AgAuSn₂ (Pnnm)
functional: rMS-RPBEl
theoretical band gap E_g: 0.00 eV

Sc2Bi2Sb2Te9 (Cm)
functional: rVV10
remark: doubtful: differences from other cells or methods may come from unequal k-meshes, smearings or other settings
effective mass of electrons: 0.84 m₀

MgHg2Zn2Te5 (Imm2)
functional: SevenNet-0 (machine-learned potential)
Hill shear modulus: 11.02 GPa
Young's modulus (Voigt–Reuss–Hill average): 30.04 GPa
Poisson's ratio ν_H in the Hill approximation: 0.363
v_L (polycrystal): 2.933 km/s
v_t (polycrystal): 1.361 km/s
Debye temperature from elastic constants: 141.8 K

MgScAu2 (P63/mmc)
functional: PET-OMAD-S (machine-learned potential)
volume: 18.8 Å^3/atom

Mg5Rh4Pd (P4/mmm), (110) surface, 8.8 Å film
functional: r2SCAN
nearest-neighbor distance averaged over all atoms: 2.646 Å
film thickness (nucleus to nucleus): 6.780 Å
shortest interatomic contact: 2.606 Å

Si₂CN₄ (Aea2), substitutional Ni impurity at the Si site, doped with 25% nickel
functional: DD-r2SCANH
theoretical largest eigenvalue gap in the neighborhood of the Fermi level: 2.719 eV
theoretical E_gap (HOMO-LUMO): 1.576 eV
largest local spin magnetic moment μ_spin: 2.010 Bohr magnetons

Ta₆CrRu (I4/mmm), (100) slab, film thickness 11.2 Å
functional: PBEsol
D(E) averaged from about 0.2 eV below to about 0.2 eV above E_F: 0.930 states/eV per atom

ordered Hg₀.₈Zn₀.₂Se₀.₈Te₀.₂ (Imm2), (010) slab, film thickness 8.7 Å
functional: r2SCAN
nearest-neighbor distance averaged over all atoms: 2.575 Å
film thickness (nucleus to nucleus): 7.188 Å
shortest interatomic contact: 2.466 Å